First-principles data

According to vdW-DF-cx, a two-dimensional structure of SnZrSe4 (space group #10) (2 monolayers) has an electronic DOS in a window of about ±0.2 eV centered on the Fermi energy of 0.263 states/eV per atom.
At the r2SCAN level, Pd2PtCo3 (space group #12) shows an electronic DOS in a window of about ±0.2 eV centered on the Fermi energy of 0.878 states/eV per atom, a spin polarisation in the vicinity of the Fermi level of -71.44 % and a highest spin moment of any atom of 2.132 Bohr magnetons.
At the r2SCAN+D3(BJ) level, the (110) surface of Zr2PdAl (space group P4/mmm) (10.6 Å film) shows an electronic DOS in a window of about ±0.2 eV centered on the Fermi energy of 0.702 states/eV per atom.
At the HSEsol level, In3NiPd (space group #164) shows an electronic DOS in a window of about ±0.2 eV centered on the Fermi energy of 0.258 states/eV per atom.
According to HSE03, a (0001) film of Cr3N2 (about 7 Å thick, with C for the outermost N) has an electronic DOS in a window of about ±0.2 eV centered on the Fermi energy of 0.560 states/eV per atom.
According to PBEsol, the (11-20) surface of MgRh4Zn3 (space group R-3m) (4.2 Å film) (remark: doubtful) has an electronic DOS in a window of about ±0.2 eV centered on the Fermi energy of 1.551 states/eV per atom.
At the r2SCAN+SOC level, the (11-20) CuSr2Si surface (space group #160) (4.2 Å thick layer) shows an electronic DOS in a window of about ±0.2 eV centered on the Fermi energy of 0.633 states/eV per atom.
At the LDA level, the (100) AlZnBaSi2 surface (space group #119) (8.9 Å thick layer) shows an electronic DOS in a window of about ±0.2 eV centered on the Fermi energy of 0.335 states/eV per atom.
According to HSE06, the (100) W2Nb surface (space group #65) (6.4 Å thick layer) has an electronic DOS in a window of about ±0.2 eV centered on the Fermi energy of 0.791 states/eV per atom.
According to optPBE-vdW, a (11-20)-oriented film of BiSnNi (~8 Å thick, indexed on the ordered crystal's axes, outermost Sn replaced by Pb) (remark: doubtful) has an electronic DOS in a window of about ±0.2 eV centered on the Fermi energy of 0.555 states/eV per atom.
At the PBEsol level, the (010) surface of PtAg3 (space group C2/m) (4.2 Å film) shows an electronic DOS in a window of about ±0.2 eV centered on the Fermi energy of 0.483 states/eV per atom.
At the PBEsol level, the (001) CoHfSi2 surface (space group #63) (13.6 Å thick layer) shows an electronic DOS in a window of about ±0.2 eV centered on the Fermi energy of 0.493 states/eV per atom.
According to HISS, the (100) Ga2Ti2Y surface (space group #139) (4.0 Å thick layer) has an electronic DOS in a window of about ±0.2 eV centered on the Fermi energy of 0.389 states/eV per atom, a spin polarisation in the vicinity of the Fermi level of -3.90 % and a highest spin moment of any atom of 1.419 Bohr magnetons.
According to r2SCAN+SOC, AuTiZr2 (space group #123) has an electronic DOS in a window of about ±0.2 eV centered on the Fermi energy of 0.844 states/eV per atom and an average Fermi velocity of 2.521 10⁵ m/s.
According to MS-PBEl, Pd4HfMg3 (space group #123) has an electronic DOS in a window of about ±0.2 eV centered on the Fermi energy of 0.483 states/eV per atom.
At the HSEsol level, Ir2Nb2Mg (space group #127) shows an electronic DOS in a window of about ±0.2 eV centered on the Fermi energy of 0.498 states/eV per atom.
According to HSEsol, a (101) film of ZrRh5Al4 (about 9 Å thick (on the ordered crystal's own axes)) has an electronic DOS in a window of about ±0.2 eV centered on the Fermi energy of 0.300 states/eV per atom.
At the r2SCAN level, the (110) PtRh4Mg5 surface (space group #123) (6.6 Å thick layer) shows an electronic DOS in a window of about ±0.2 eV centered on the Fermi energy of 0.764 states/eV per atom.
According to r2SCAN, the (010) IrFe5 surface (space group #65) (17.3 Å thick layer) has an electronic DOS in a window of about ±0.2 eV centered on the Fermi energy of 0.535 states/eV per atom, a spin polarisation in the vicinity of the Fermi level of -49.33 % and a highest spin moment of any atom of 3.316 Bohr magnetons.
At the r2SCAN level, the (110) surface of Ta2WAl (space group P4/mmm) (4.7 Å film) shows an electronic DOS in a window of about ±0.2 eV centered on the Fermi energy of 0.824 states/eV per atom.
At the HSE06 level, SnCd4S5 (space group #139) shows an electronic DOS in a window of about ±0.2 eV centered on the Fermi energy of 0.065 states/eV per atom.
At the HSE06 level, the (101) PtMo4Ta5 surface (space group #123) (9.5 Å thick layer) shows an electronic DOS in a window of about ±0.2 eV centered on the Fermi energy of 0.607 states/eV per atom.
According to PBEsol, the (100) FeLaCN surface (space group #129) (5.4 Å thick layer) has an electronic DOS in a window of about ±0.2 eV centered on the Fermi energy of 0.749 states/eV per atom, a spin polarisation in the vicinity of the Fermi level of -19.48 % and a highest spin moment of any atom of 1.420 Bohr magnetons.
According to PBEsol, the (110) B2 uranium arsenide surface (14.6 Å thick layer) has an electronic DOS in a window of about ±0.2 eV centered on the Fermi energy of 2.448 states/eV per atom and a spin polarisation in the vicinity of the Fermi level of 81.96 %.
According to PBEsol, the (001) Nb3N surface (space group #62) (8.1 Å thick layer) has an electronic DOS in a window of about ±0.2 eV centered on the Fermi energy of 0.809 states/eV per atom.
At the MS-PBEl level, the (110) ordered Sr2.5Ca0.5Zn2 surface (space group #123) (10.9 Å thick layer) shows an electronic DOS in a window of about ±0.2 eV centered on the Fermi energy of 0.990 states/eV per atom.
At the PBEsol level, the (11-20) surface of Fe2CoNi3 (space group P-3m1) (4.9 Å film) shows an electronic DOS in a window of about ±0.2 eV centered on the Fermi energy of 1.209 states/eV per atom, a spin polarisation in the vicinity of the Fermi level of -66.48 % and a highest spin moment of any atom of 2.961 Bohr magnetons.
According to PBEsol, the (311) Ir3Cr surface (space group #221) (6.8 Å thick layer) has an electronic DOS in a window of about ±0.2 eV centered on the Fermi energy of 1.149 states/eV per atom, a spin polarisation in the vicinity of the Fermi level of 20.31 % and a highest spin moment of any atom of 2.487 Bohr magnetons.
According to vdW-DF-cx, the (110) surface of Y2Ni3 (space group Cmce) (8.8 Å film) has an electronic DOS in a window of about ±0.2 eV centered on the Fermi energy of 0.827 states/eV per atom.
At the PBEsol level, the (010) Ni5Pt6Si surface (space group #65) (17.3 Å thick layer) shows an electronic DOS in a window of about ±0.2 eV centered on the Fermi energy of 1.357 states/eV per atom, a spin polarisation in the vicinity of the Fermi level of -39.14 % and a highest spin moment of any atom of 0.731 Bohr magnetons.
According to r2SCAN+rVV10, the (110) Al3PdCo2 surface (space group #123) (4.0 Å thick layer) has an electronic DOS in a window of about ±0.2 eV centered on the Fermi energy of 0.461 states/eV per atom, a spin polarisation in the vicinity of the Fermi level of -11.69 % and a highest spin moment of any atom of 1.364 Bohr magnetons.
According to v2-sregTM, a (001) film of CsF2 (about 11 Å thick) (remark: doubtful: the average over energy may be far from the value at the Fermi level itself, and can even change the other way) has an electronic DOS in a window of about ±0.2 eV centered on the Fermi energy of 0.964 states/eV per atom.